[DFT-r2SCAN] substitutional S (Si site) at the (110) twin boundary of NiSi in the MnP structure, areal solute density 1.47 atoms/nm² (remark: not checked against measurements): segregation energy at the most favorable site relative to the corresponding bulk NiSi site, negative if segregating = -0.30 eV